wurtzite GaN in P63mc, N on Ga's site, charge -1, spin 1/2, about Cs symmetry, nucleus: Ga with 4 N at 1.93 to 2.14 Å, 3.08 Å from the atom with the most spin, mean of 2 alike by HSE06 -> quadrupole coupling eQVzz/h of ⁶⁹Ga 24.2 MHz, field-gradient asymmetry η 0.76, net spin on the atom (in its Voronoi cell) 0.005 electrons, net s spin on the atom (in its PAW sphere) 0.001 electrons, net p spin on the atom (in its PAW sphere) 0.001 electrons, net d spin on the atom (in its PAW sphere) 0.001 electrons